crystal, space group, method, result, experiment
Eu2SeF2, "P-3m1, No. 164", DFT-PBE, crystal density 6.47 g/cc; energy relative to competing phases 33 meV/atom; cohesive energy E_c 4.80 eV/atom, -
LiVO2, "P6_3/mmc, No. 194", DFT-r2SCAN, crystal density 4.63 g/cc; cohesive energy E_c 5.57 eV/atom, LiVO2 (R-3m): density 4.4 g/cm³
LiVN2, "R-3m, No. 166", DFT-r2SCAN, crystal density 4.09 g/cc; cohesive energy E_c 4.88 eV/atom; density of states at the Fermi level 0.022 per eV per atom, -
LaMgIrSi2, I4/mmm, DFT-PBE, crystal density 6.80 g/cc; energy relative to competing phases 14 meV/atom; cohesive energy E_c 5.21 eV/atom; density of states at the Fermi level 0.43 per eV per atom, -
stannite CCoTS, -, DFT-r2SCAN, crystal density 4.64 g/cc; energy relative to competing phases -8 meV/atom, "density 4.56 g/cm³ (tetragonal, calculated from lattice parameters, X-ray)"
CH3NH3GeCl3 perovskite, "R3m, No. 160", DFT-r2SCAN, crystal density 1.92 g/cc; energy relative to competing phases 29 meV/atom; cohesive energy E_c 3.43 eV/atom, -
ZnZrTa2O8, "P2, No. 3", DFT-r2SCAN, crystal density 7.67 g/cc; energy relative to competing phases 7 meV/atom; cohesive energy E_c 6.84 eV/atom, -
AsP, "Cmc2_1, No. 36", r²SCAN+rVV10, crystal density 4.07 g/cc; energy relative to competing phases 43 meV/atom; cohesive energy E_c 3.26 eV/atom, -
Ca2PbCl6, "Immm, No. 71", r²SCAN+rVV10, crystal density 3.58 g/cc; energy relative to competing phases 42 meV/atom; cohesive energy E_c 4.03 eV/atom, -
NaNiMoF6, P42nm, r²SCAN+U, crystal density 4.21 g/cc; energy relative to competing phases 3 meV/atom, -
SrFe2Se4, "I422, No. 97", r²SCAN+rVV10, crystal density 4.80 g/cc; cohesive energy E_c 4.18 eV/atom, -
kuksite (Pb3Zn3(TeO6)(PO4)2), -, r²SCAN+rVV10, crystal density 6.54 g/cc; energy relative to competing phases -17 meV/atom; cohesive energy E_c 4.65 eV/atom, "density 6.469 g/cm³ (trigonal, X-ray density, X-ray diffraction)"
LaThAsN4, "P2_1, No. 4", r²SCAN+rVV10, crystal density 7.66 g/cc; cohesive energy E_c 5.78 eV/atom, -
La2PdSi3, "P6/mmm, No. 191", DFT-r2SCAN, crystal density 5.89 g/cc; energy relative to competing phases -82 meV/atom; cohesive energy E_c 5.31 eV/atom; density of states at the Fermi level 0.52 per eV per atom, -
FeZrOF5, "Cmcm, No. 63", DFT-PBE, crystal density 3.18 g/cc; energy relative to competing phases 24 meV/atom; cohesive energy E_c 5.43 eV/atom, -
Bi4Te2S, "R-3m, No. 166", r²SCAN+D4, crystal density 8.06 g/cc; energy relative to competing phases 7 meV/atom; density of states at the Fermi level 0.02 per eV per atom, "density 8.39 g/cm³ (joséite-B, calculated from measured cell, X-ray cell)"
magnesium selenite, "Pnma, No. 62", DFT-PBE, crystal density 4.25 g/cc; energy relative to competing phases 0 meV/atom; cohesive energy E_c 4.30 eV/atom, -
Al2O2ClF, "P2_1/m, No. 11", r²SCAN+rVV10, crystal density 2.98 g/cc; cohesive energy E_c 5.64 eV/atom, -
U2Au2Bi, "I4/mmm, No. 139", DFT-PBE, crystal density 14.51 g/cc; energy relative to competing phases 148 meV/atom; cohesive energy E_c 4.28 eV/atom; density of states at the Fermi level 1.88 per eV per atom, -
NaAlCrF6, P-421m, r²SCAN+U, crystal density 3.27 g/cc; energy relative to competing phases 48 meV/atom, -
w-boron nitride, -, DFT-r2SCAN, crystal density 3.49 g/cc; energy relative to competing phases 78 meV/atom; cohesive energy E_c 6.79 eV/atom, "density 3.48 g/cm³ (wurtzite, 300 K); BN (zincblende, F-43m): cohesive energy 6.7 eV per atom"
Co2OCl2, P-3m1, r²SCAN+rVV10, crystal density 4.45 g/cc; energy relative to competing phases 161 meV/atom; cohesive energy E_c 4.07 eV/atom, -
VMnB8, P21212, DFT-PBE, crystal density 4.28 g/cc; energy relative to competing phases 46 meV/atom; cohesive energy E_c 6.25 eV/atom; density of states at the Fermi level 0.20 per eV per atom, -
Sc3IrC4, "Immm, No. 71", DFT-r2SCAN, crystal density 6.69 g/cc; cohesive energy E_c 6.83 eV/atom; density of states at the Fermi level 0.28 per eV per atom, -